C2 Ge1 Zn1 Zr4 (P-6m2) / PET-MAD-S 1.6 (machine-learned potential) / formation energy: -0.80 eV/atom
Hf1 O8 Zr3 (P-42m) / PBE (remark: doubtful: it includes the strain energy of another functional's geometry) / formation energy: -3.41 eV/atom
PtNiGeSi (Pmc21) / PBEsol / formation energy: -0.52 eV/atom
Mn2 O6 Sn1 Ti1 (R3) / PBE / formation energy: -1.90 eV/atom
Al1 As1 Ga1 Sb1 (R3m) / PBE / formation energy: -0.27 eV/atom
Hf1 N3 Nb1 Ti1 (P3m1) / PET-OMat-S (machine-learned potential) / formation energy: -1.51 eV/atom
Al2 Ge2 Se5 (P-3m1) / rev-vdW-DF2 / formation energy: -0.54 eV/atom
InSb3SeTe5 (Pm) / PBE+D3(BJ) / formation energy: -0.18 eV/atom
As1 Bi1 S2 (P3m1) / PBE+D3(BJ) / formation energy: -0.23 eV/atom
Ba1 O6 Pb1 Sr1 Ti1 (F-43m) / PBE (remark: doubtful: it includes the strain energy of another functional's geometry) / formation energy: -2.36 eV/atom
NaBiSe2 (R3m) / PBE (remark: doubtful: it includes the strain energy of another functional's geometry) / formation energy: -0.58 eV/atom
Sn3GeS4 (Cm) / SevenNet-0 (machine-learned potential) (remark: doubtful: it includes the strain energy of another functional's geometry) / formation energy: -0.29 eV/atom
B1 N3 Sc2 (P-3m1) / PBEsol / formation energy: -0.94 eV/atom
cubic PbTiO3 (Pm-3m) / WC / formation energy: -2.34 eV/atom; vs observed: PbTiO3 (tetragonal, P4mm): formation enthalpy -1145.2 kJ/mol (298 K)
Al4 Cu3 Pt1 (P4/mmm) / LAK (remark: doubtful: it includes the strain energy of another functional's geometry) / formation energy: -0.37 eV/atom
Cd1 Sb4 Te7 (P-3m1) / PBE+rVV10L (remark: doubtful: it includes the strain energy of another functional's geometry) / formation energy: -0.15 eV/atom